SiTeZr in P4/nmm, two-dimensional (2D) nanosheet, 2-layer
functional: DFT (LDA)
cleaving energy: 0.43 J/m²

Ruddlesden–Popper Sr3Ti2O7 in I4/mmm, Ga substituting for Ti, 1 in 8
functional: N12
remark: doubtful: the moment doesn't fit the electron count, so bands are partly filled on this k-mesh
total magnetization of the cell: 0.794 μB
largest on-site spin moment: 0.091 μB

Ge2Hf in P6222
functional: HSEsol
calculated band gap: 0.00 eV
experiment: Ge2Hf (Cmcm): band gap 0 eV (a metal, no gap)

AgBO2(001) surface in C2/c, 9.5 Å thin film
functional: r²SCAN+rVV10
ionization potential: 6.54 eV

CGe2Si13 in Cm
functional: AM05
density of electronic states g(E) within roughly 0.4 eV on either side of the Fermi level: 0.067 states/eV per atom

Cs4KH5 in R-3m, (11-20) surface, 8.6 Å film
functional: DFT-r2SCAN
EA: 0.47 eV

AuIrSn4 in P4/mmm
functional: DFT-PBEsol
remark: without LO-TO splitting
highest-frequency Γ mode without LO–TO splitting: 174 cm⁻¹

CoGaGeRu in F-43m, Hg-for-Ga substitution, substituted fraction x = 1/8
functional: HSE03
density of electronic states g(E) within roughly 0.4 eV on either side of the Fermi level: 0.268 states/eV per atom